r²SCAN+rVV10 run on single iridium adatom at the B-type step edge, with its triangular microfacet, on gold (111) (remark: the adatom is metastable, as it's lower once it enters or rearranges the surface; functionals disagree on its spin) finished: first-neighbour Au distance at the step foot = 2.54 Å, Bader charge at the foot of the step = 0.03 e, magnitude of the Hirshfeld spin moment at the step's foot = 1.05 μ_B